Calculated properties

We ran DFT (r2SCAN) on Sc2PtAl4Ge2 (I4/mmm) and found that its volume per atom is 18 Å3/atom.
When Fe₃PtMn₄ (Pmmm, #47) is calculated with PET-OMat-S (machine-learned potential), the modulus of rigidity (Hill average) is 104.2 GPa, the Hill-averaged Young's modulus is 204.1 GPa, the ν_H is -0.021, the longitudinal sound velocity v_l (polycrystalline) is 4.421 km/s, the S-wave velocity of the polycrystalline material is 3.157 km/s and the Debye characteristic temperature from elastic data is 449.9 K.